DFT results

compound	symmetry	functional	remark	mixing energy relative to LiAgO and LiAgS in the I4/mmm structure [meV atom⁻¹]
Li4Ag4S3O	Imm2	revPBE+D3(BJ)	doubtful: it includes the strain energy of another functional's geometry	35.17